According to HSEsol, Cs20IrAs3S16F8 (Amm2) has a mass per unit volume of 3.67 g cm⁻³ and an energy above the lowest-energy combination of other phases of 83 meV atom⁻¹.
According to r²SCAN+rVV10, Bi2Mg10Te7 (Imm2) has a mass per unit volume of 4.14 g cm⁻³, an energy above the lowest-energy combination of other phases of 37 meV atom⁻¹ and a cohesive energy of 2.94 eV per atom.
According to r2SCAN meta-GGA, V3WC4 (Pm-3m) has a mass per unit volume of 8.55 g cm⁻³, an energy above the lowest-energy combination of other phases of 139 meV atom⁻¹, a cohesive energy of 6.91 eV per atom and a N(E_F) of 0.46 per eV per atom.
According to r²SCANh, NdAl3C3 (P63/mmc) has a mass per unit volume of 4.72 g cm⁻³ and an energy above the lowest-energy combination of other phases of -6 meV atom⁻¹.
According to r2SCAN meta-GGA, β-Ga2O3 (C2/m) has a mass per unit volume of 5.93 g cm⁻³, an energy above the lowest-energy combination of other phases of -335 meV atom⁻¹ and a cohesive energy of 4.93 eV per atom. When it is measured, the density is 5.9 g/cm³ (β) and the cohesive energy is 4.94 eV per atom (heats of formation).
According to r²SCAN+rVV10, Li12Ag12Cu10Se3I32 (P2) has a mass per unit volume of 4.64 g cm⁻³, an energy above the lowest-energy combination of other phases of 87 meV atom⁻¹, a cohesive energy of 2.77 eV per atom and a N(E_F) of 0.11 per eV per atom.
According to r2SCAN meta-GGA, Ti2Ta3Au2 (I4/mmm) has a mass per unit volume of 14.15 g cm⁻³, an energy above the lowest-energy combination of other phases of 22 meV atom⁻¹, a cohesive energy of 5.94 eV per atom and a N(E_F) of 0.91 per eV per atom.
At the r2SCAN meta-GGA level, Y2Ta2WGe4 (P21/c) shows a mass per unit volume of 10.27 g cm⁻³, an energy above the lowest-energy combination of other phases of 17 meV atom⁻¹, a cohesive energy of 5.90 eV per atom and a N(E_F) of 0.15 per eV per atom.
At the r2SCAN meta-GGA level, Hf3Sn2C2 (P-3m1) shows a mass per unit volume of 10.95 g cm⁻³, an energy above the lowest-energy combination of other phases of 51 meV atom⁻¹, a cohesive energy of 6.60 eV per atom and a N(E_F) of 0.20 per eV per atom.
At the r2SCAN meta-GGA level, SrCuZnGaS4 (I-4) shows a mass per unit volume of 4.14 g cm⁻³, an energy above the lowest-energy combination of other phases of 96 meV atom⁻¹ and a cohesive energy of 3.85 eV per atom.
According to r2SCAN meta-GGA, Nb5V13Au9C12 (P3m1) has a mass per unit volume of 10.34 g cm⁻³, an energy above the lowest-energy combination of other phases of 32 meV atom⁻¹, a cohesive energy of 5.99 eV per atom and a N(E_F) of 0.50 per eV per atom.
At the r²SCAN+rVV10 level, Rh3SbTe2 (P63/mmc) shows a mass per unit volume of 9.75 g cm⁻³, an energy above the lowest-energy combination of other phases of 39 meV atom⁻¹, a cohesive energy of 4.62 eV per atom and a N(E_F) of 0.48 per eV per atom.
At the r²SCAN+rVV10 level, (CO2)(TeF6) (P2/m) shows a mass per unit volume of 3.42 g cm⁻³ and an energy above the lowest-energy combination of other phases of 8 meV atom⁻¹.
At the r²SCAN+rVV10 level, Ni23Ge6Se4 (C222) shows a mass per unit volume of 8.56 g cm⁻³, an energy above the lowest-energy combination of other phases of 21 meV atom⁻¹, a cohesive energy of 4.76 eV per atom and a N(E_F) of 0.38 per eV per atom.
At the r2SCAN meta-GGA level, TaSi2N4 (P63/mmc) shows a mass per unit volume of 6.44 g cm⁻³, an energy above the lowest-energy combination of other phases of 104 meV atom⁻¹ and a cohesive energy of 6.39 eV per atom.
According to r²SCAN+rVV10, Ba4Sb2Te (Pbam) has a mass per unit volume of 4.80 g cm⁻³, an energy above the lowest-energy combination of other phases of 157 meV atom⁻¹ and a cohesive energy of 3.85 eV per atom.
According to r2SCAN meta-GGA, Bi2Cu4O5 (C2) has a mass per unit volume of 7.92 g cm⁻³, an energy above the lowest-energy combination of other phases of 51 meV atom⁻¹ and a cohesive energy of 3.95 eV per atom.
At the r2SCAN meta-GGA level, LiSr2Nb5O10 (Cmc21) shows a mass per unit volume of 5.80 g cm⁻³, an energy above the lowest-energy combination of other phases of 61 meV atom⁻¹ and a cohesive energy of 6.42 eV per atom.
According to r2SCAN meta-GGA, ScRhTe (P63mc) has a mass per unit volume of 7.43 g cm⁻³, an energy above the lowest-energy combination of other phases of 37 meV atom⁻¹ and a cohesive energy of 5.08 eV per atom.
At the r2SCAN meta-GGA level, Cu3Te (Pmmn) shows a mass per unit volume of 7.71 g cm⁻³, an energy above the lowest-energy combination of other phases of 207 meV atom⁻¹, a cohesive energy of 3.34 eV per atom and a N(E_F) of 0.26 per eV per atom.
According to r²SCAN+D4, Al5Ta24Se49 (Cm) has a mass per unit volume of 8.25 g cm⁻³, an energy above the lowest-energy combination of other phases of 39 meV atom⁻¹ and a N(E_F) of 0.28 per eV per atom.
At the r2SCAN meta-GGA level, Mg3Pt17Ga4 (P422) shows a mass per unit volume of 16.89 g cm⁻³, an energy above the lowest-energy combination of other phases of 24 meV atom⁻¹, a cohesive energy of 5.29 eV per atom and a N(E_F) of 0.57 per eV per atom.
At the r2SCAN meta-GGA level, AgIrO3 (F-43m) shows a mass per unit volume of 9.05 g cm⁻³, an energy above the lowest-energy combination of other phases of 23 meV atom⁻¹, a cohesive energy of 4.30 eV per atom and a N(E_F) of 0.37 per eV per atom.
At the r2SCAN meta-GGA level, Zn6Al10B (R-3m) shows a mass per unit volume of 4.42 g cm⁻³, an energy above the lowest-energy combination of other phases of 27 meV atom⁻¹, a cohesive energy of 2.98 eV per atom and a N(E_F) of 0.31 per eV per atom.
According to r²SCAN+U, MgV2Si4O10(OH)F (P-1) has a mass per unit volume of 3.10 g cm⁻³ and an energy above the lowest-energy combination of other phases of 7 meV atom⁻¹.
At the r²SCAN+rVV10 level, Sn3(BO3)4 (R-3) shows a mass per unit volume of 4.89 g cm⁻³, an energy above the lowest-energy combination of other phases of 161 meV atom⁻¹ and a cohesive energy of 5.80 eV per atom.
At the r2SCAN meta-GGA level, ZrTi5O12 (Cm) shows a mass per unit volume of 4.05 g cm⁻³, an energy above the lowest-energy combination of other phases of 27 meV atom⁻¹ and a cohesive energy of 6.88 eV per atom.
At the r2SCAN meta-GGA level, LuBi3O6 (I-42m) shows a mass per unit volume of 8.96 g cm⁻³, an energy above the lowest-energy combination of other phases of 20 meV atom⁻¹ and a cohesive energy of 4.73 eV per atom.
At the r²SCAN+rVV10 level, ordered In0.5Ga0.5Te (R3m) shows a mass per unit volume of 4.19 g cm⁻³, an energy above the lowest-energy combination of other phases of 161 meV atom⁻¹ and a cohesive energy of 2.92 eV per atom.
At the r²SCAN+rVV10 level, ThNF (R-3m) shows a mass per unit volume of 9.47 g cm⁻³, an energy above the lowest-energy combination of other phases of 28 meV atom⁻¹ and a cohesive energy of 7.16 eV per atom.
At the r²SCAN+rVV10 level, Na4Ag2MnCl8 (C2/m) shows a mass per unit volume of 3.19 g cm⁻³, an energy above the lowest-energy combination of other phases of 10 meV atom⁻¹ and a cohesive energy of 3.30 eV per atom.
At the r2SCAN meta-GGA level, TiWO5 (Cc) shows a mass per unit volume of 5.03 g cm⁻³, an energy above the lowest-energy combination of other phases of 103 meV atom⁻¹ and a cohesive energy of 6.48 eV per atom.